Computed values

compound, space group, theory, result
Li(O2)4, R-3m, r²SCAN+rVV10, one-dimensional rms displacement of Li atoms at 298 K 0.156 Å; one-dimensional rms displacement of O atoms at 298 K 0.165 Å
CoSnTeO6, P-31c, r²SCAN+U, one-dimensional rms displacement of Co atoms at 298 K 0.077 Å; one-dimensional rms displacement of Sn atoms at 298 K 0.065 Å; one-dimensional rms displacement of Te atoms at 298 K 0.057 Å; one-dimensional rms displacement of O atoms at 298 K 0.076 Å
pilsenite (Bi4Te3), R-3m, r²SCAN+rVV10, one-dimensional rms displacement of Bi atoms at 298 K 0.120 Å; one-dimensional rms displacement of Te atoms at 298 K 0.106 Å
C16H12N2O2, P-1, r²SCAN+rVV10, one-dimensional rms displacement of C atoms at 298 K 0.160 Å; one-dimensional rms displacement of H atoms at 298 K 0.221 Å; one-dimensional rms displacement of O atoms at 298 K 0.182 Å; one-dimensional rms displacement of N atoms at 298 K 0.146 Å
Dy3CoGaSe7, P63, r²SCAN, one-dimensional rms displacement of Dy atoms at 298 K 0.100 Å; one-dimensional rms displacement of Co atoms at 298 K 0.109 Å; one-dimensional rms displacement of Ga atoms at 298 K 0.094 Å; one-dimensional rms displacement of Se atoms at 298 K 0.095 Å
Am2Ge2O7, Fd-3m, r²SCAN, one-dimensional rms displacement of Am atoms at 298 K 0.064 Å; one-dimensional rms displacement of Ge atoms at 298 K 0.054 Å; one-dimensional rms displacement of O atoms at 298 K 0.069 Å
Mg2NiCr3S8, R-3m, r²SCAN, one-dimensional rms displacement of Mg atoms at 298 K 0.097 Å; one-dimensional rms displacement of Ni atoms at 298 K 0.080 Å; one-dimensional rms displacement of Cr atoms at 298 K 0.083 Å; one-dimensional rms displacement of S atoms at 298 K 0.095 Å
Na2BaSi2O6, P21, r²SCAN, one-dimensional rms displacement of Na atoms at 298 K 0.122 Å; one-dimensional rms displacement of Ba atoms at 298 K 0.097 Å; one-dimensional rms displacement of Si atoms at 298 K 0.083 Å; one-dimensional rms displacement of O atoms at 298 K 0.110 Å
Ba3Mn2HfO9, P63/mmc, r²SCAN+U, one-dimensional rms displacement of Ba atoms at 298 K 0.076 Å; one-dimensional rms displacement of Mn atoms at 298 K 0.053 Å; one-dimensional rms displacement of Hf atoms at 298 K 0.053 Å; one-dimensional rms displacement of O atoms at 298 K 0.077 Å
Ba5Ho8Zn4O21, I4/m, r²SCAN, one-dimensional rms displacement of Ba atoms at 298 K 0.082 Å; one-dimensional rms displacement of Ho atoms at 298 K 0.062 Å; one-dimensional rms displacement of Zn atoms at 298 K 0.073 Å; one-dimensional rms displacement of O atoms at 298 K 0.083 Å
Mg2Co3CrS8, R-3m, r²SCAN, one-dimensional rms displacement of Mg atoms at 298 K 0.088 Å; one-dimensional rms displacement of Co atoms at 298 K 0.068 Å; one-dimensional rms displacement of Cr atoms at 298 K 0.076 Å; one-dimensional rms displacement of S atoms at 298 K 0.079 Å
3R-molybdenum ditelluride, -, r²SCAN+rVV10, one-dimensional rms displacement of Mo atoms at 298 K 0.080 Å; one-dimensional rms displacement of Te atoms at 298 K 0.085 Å
BaDy2O4, Pnma, r²SCAN, one-dimensional rms displacement of Ba atoms at 298 K 0.079 Å; one-dimensional rms displacement of Dy atoms at 298 K 0.065 Å; one-dimensional rms displacement of O atoms at 298 K 0.081 Å
NiMnP2O7, C2, r²SCAN+U, one-dimensional rms displacement of Ni atoms at 298 K 0.076 Å; one-dimensional rms displacement of Mn atoms at 298 K 0.101 Å; one-dimensional rms displacement of P atoms at 298 K 0.068 Å; one-dimensional rms displacement of O atoms at 298 K 0.095 Å
Gd2GeO5, C2/c, r²SCAN, one-dimensional rms displacement of Gd atoms at 298 K 0.075 Å; one-dimensional rms displacement of Ge atoms at 298 K 0.070 Å; one-dimensional rms displacement of O atoms at 298 K 0.098 Å
Mn3Ga2O8, C2/m, r²SCAN+U, one-dimensional rms displacement of Mn atoms at 298 K 0.069 Å; one-dimensional rms displacement of Ga atoms at 298 K 0.067 Å; one-dimensional rms displacement of O atoms at 298 K 0.075 Å
CaAg2F6, P-1, r²SCAN+rVV10, one-dimensional rms displacement of Ag atoms at 298 K 0.097 Å; one-dimensional rms displacement of Ca atoms at 298 K 0.094 Å; one-dimensional rms displacement of F atoms at 298 K 0.112 Å
Pd3Tl2S2, R-3m, r²SCAN, one-dimensional rms displacement of Pd atoms at 298 K 0.112 Å; one-dimensional rms displacement of Tl atoms at 298 K 0.124 Å; one-dimensional rms displacement of S atoms at 298 K 0.110 Å
KBrF4, I4/mcm, r²SCAN, one-dimensional rms displacement of K atoms at 298 K 0.157 Å; one-dimensional rms displacement of Br atoms at 298 K 0.136 Å; one-dimensional rms displacement of F atoms at 298 K 0.181 Å
GaMoO4, I41md, r²SCAN+U, one-dimensional rms displacement of Ga atoms at 298 K 0.062 Å; one-dimensional rms displacement of Mo atoms at 298 K 0.054 Å; one-dimensional rms displacement of O atoms at 298 K 0.070 Å
HfFe2Si2, Pbcm, r²SCAN, one-dimensional rms displacement of Hf atoms at 298 K 0.060 Å; one-dimensional rms displacement of Fe atoms at 298 K 0.064 Å; one-dimensional rms displacement of Si atoms at 298 K 0.067 Å
chromyl fluoride (CrO2F2), P21/c, r²SCAN+rVV10, one-dimensional rms displacement of Cr atoms at 298 K 0.116 Å; one-dimensional rms displacement of O atoms at 298 K 0.153 Å; one-dimensional rms displacement of F atoms at 298 K 0.132 Å
Ca3TeS2, P-3m1, r²SCAN+rVV10, one-dimensional rms displacement of Ca atoms at 298 K 0.095 Å; one-dimensional rms displacement of Te atoms at 298 K 0.089 Å; one-dimensional rms displacement of S atoms at 298 K 0.090 Å
barium bromapatite (Ba5(PO4)3Br), -, r²SCAN, one-dimensional rms displacement of Ba atoms at 298 K 0.095 Å; one-dimensional rms displacement of P atoms at 298 K 0.083 Å; one-dimensional rms displacement of O atoms at 298 K 0.118 Å; one-dimensional rms displacement of Br atoms at 298 K 0.105 Å